DFT results

orthorhombic Al4AgRhY2 (Amm2, no. 38) by MS0 → average volume per atom 19.1 Å3/atom
orthorhombic Al3La2Si (Pmm2, no. 25) by HSE06 (remark: without LO-TO splitting) → highest Γ-point phonon frequency 427 cm^-1
tetragonal Sn2CuAg (P4/mmm, no. 123) by r2SCAN+SOC → E_f 0.24 eV per atom
cubic RuMoZr2 (Fm-3m, no. 225) by LDA → average volume per atom 17.0 Å3/atom
hexagonal LuCaNaH6 (P-6, no. 174), pressurized to 10 GPa by HSE06 → calculated direct band gap 4.824 eV
tetragonal NiLaO2 (P4/mmm, no. 123) by LDA+U → calculated band gap E_g 0.00 eV
MnPd2PtO6 (Cmmm) by r²SCAN → near-Fermi-level density of states (DOS, window half-width ≈ 0.4 eV) 0.367 states/eV per atom, spin polarisation in the vicinity of the Fermi level 3.36 %, largest normal-mode wavenumber at the simulation cell's Brillouin-zone center 710.9 cm^-1, highest spin magnetic moment among all atomic sites 4.144 μB
tetragonal Ga2CS (I-42d, no. 122), under biaxial strain of -1.2% in the (100) plane by r²SCAN (remark: without LO-TO splitting) → highest Γ-point phonon frequency 713 cm^-1